DFT results

## free-standing (110) slab of tetragonal (P42/nmc) HfO2 with 6 cation layers, Miller indices referred to a 3.6 × 3.6 × 5.2 Å cell, 2 H2O adsorbed per 26 Å² surface cell on each side
LDA on r2SCAN+rVV10 geometries results
remark: not checked against measurements; it may have no barrier to the lower form; sensitive to the arrangement of H; only metastable
magnitude of the vacuum-level offset between the two faces: 0.00 eV

## slab model of the monoclinic ZrO2 (111) surface (P21/c, free-standing, 5 cation layers), double-sided H2O adsorption, 2 per side per 49 Å² cell
r2SCAN+rVV10 results
remark: not checked against measurements; sensitive to the arrangement of H
magnitude of the vacuum-level offset between the two faces: 0.00 eV
ionization energy shift with respect to the bare film (referenced to the bulk band edge, average of both faces): -0.34 eV

## free-standing (110) slab of tetragonal (P42/nmc) Hf0.5Zr0.5O2 with 4 cation layers, 2 H2O adsorbed on each side of the slab per 26 Å² cell, Hf and Zr on alternating planes, indexed to a 3.6 × 3.6 × 5.2 Å bulk cell
r2SCAN on r2SCAN+rVV10 geometries results
remark: not checked against measurements; sensitive to the arrangement of H
magnitude of the vacuum-level offset between the two faces: 0.00 eV